- α-Ga2O3 (R-3c) with Ta on 1.56% of the Ga sites (6.5×10²⁰ cm⁻³), periodic array of neutral dopants, at the undoped r2SCAN lattice, site symmetry 1, no spin-orbit coupling: TASK on r²SCAN geometries (remark: not checked against measurements; another form is close in energy, and other methods may prefer it; dopant states pin the Fermi level, so the carrier count is an estimate) mean energy of the lowest Ta d resonance in the minority spin channel of the conduction band relative to the VBM 6.21 eV, E_min(Ta d, minority spin, CB) − E_VBM 6.02 eV, top of the lowest Ta d level in the minority-spin channel of the conduction band above the valence band maximum 6.34 eV, electron filling of the lowest spin-minority Ta d-derived level in the conduction band 0.0 %, Ta site-projected fraction of the lowest minority-channel Ta d-like CB state 69 %